Calculated properties

a-HfO2 slab with 6.7 surface OH per nm², (cyclopentadienyl)indium adsorbed on a full inhibitor layer of (dimethylamino)trimethylsilane (bound by SiMe3(NMe2) + H* → SiC3H9* + C2H7N; 2.5 per nm²), less one molecule per cell,, 1.19 nm² cell | transition-state theory on r²SCAN+rVV10 (remark: not checked against measurements; one patch of a glass that a learned potential made; with estimated vibrations) | Arrhenius activation energy for molecular desorption (250 °C) 0.63 eV | log10 of the frequency factor for molecular desorption in s⁻¹ at 250 °C 16.1 | base-10 logarithm of the rate constant for desorption of the intact molecule in s⁻¹ at 150 °C 8.6 | base-10 logarithm of the rate constant for desorption of the intact molecule in s⁻¹ at 250 °C 10.1 | base-10 logarithm of the rate constant for desorption of the intact molecule in s⁻¹ at 350 °C 11.0
α-cristobalite SiO2(101) with 4.9 Cl per nm², RuO4 adsorbed, 1.63 nm² cell | transition-state theory on r²SCAN+rVV10 (remark: not checked against measurements) | Arrhenius activation energy for molecular desorption (250 °C) 0.29 eV | log10 of the frequency factor for molecular desorption in s⁻¹ at 250 °C 15.1 | base-10 logarithm of the rate constant for desorption of the intact molecule in s⁻¹ at 150 °C 11.7 | base-10 logarithm of the rate constant for desorption of the intact molecule in s⁻¹ at 250 °C 12.4 | base-10 logarithm of the rate constant for desorption of the intact molecule in s⁻¹ at 350 °C 12.8 | base-10 logarithm of the rate constant for desorption of the intact molecule in s⁻¹ at 450 °C 13.1
W (110), bare, tricarbonyl(trimethylenemethane)ruthenium adsorbed on a full inhibitor layer of aniline (bound by aniline → C6H6N* + ½ H2; 2.7 per nm²), less one molecule per cell,, 1.48 nm² cell | transition-state theory on rev-vdW-DF2//r²SCAN+rVV10 (remark: not checked against measurements; with estimated vibrations) | Arrhenius activation energy for molecular desorption (250 °C) 2.91 eV | base-10 logarithm of the rate constant for desorption of the intact molecule in s⁻¹ at 150 °C -14.4 | base-10 logarithm of the rate constant for desorption of the intact molecule in s⁻¹ at 250 °C -7.8 | base-10 logarithm of the rate constant for desorption of the intact molecule in s⁻¹ at 350 °C -3.3
bare TiN(100) slab, iodoethane adsorbed, 1.16 nm² cell | transition-state theory on rev-vdW-DF2//r²SCAN+rVV10 (remark: not checked against measurements) | Arrhenius activation energy for molecular desorption (250 °C) 0.50 eV | base-10 logarithm of the rate constant for desorption of the intact molecule in s⁻¹ at 150 °C 10.1 | base-10 logarithm of the rate constant for desorption of the intact molecule in s⁻¹ at 250 °C 11.3 | base-10 logarithm of the rate constant for desorption of the intact molecule in s⁻¹ at 350 °C 12.1 | base-10 logarithm of the rate constant for desorption of the intact molecule in s⁻¹ at 450 °C 12.6
Ru (0001), bare, dicobalt hexacarbonyl tert-butylacetylene adsorbed on a full inhibitor layer of (dimethylamino)trimethylsilane (bound by SiMe3(NMe2) → SiC5H14N* + ½ H2; 1.9 per nm²), less one molecule per cell,, 1.57 nm² cell | transition-state theory on rev-vdW-DF2//r²SCAN+rVV10 (remark: not checked against measurements; with estimated vibrations) | Arrhenius activation energy for molecular desorption (250 °C) 6.84 eV | base-10 logarithm of the rate constant for desorption of the intact molecule in s⁻¹ at 150 °C -58.8 | base-10 logarithm of the rate constant for desorption of the intact molecule in s⁻¹ at 250 °C -43.2 | base-10 logarithm of the rate constant for desorption of the intact molecule in s⁻¹ at 350 °C -32.7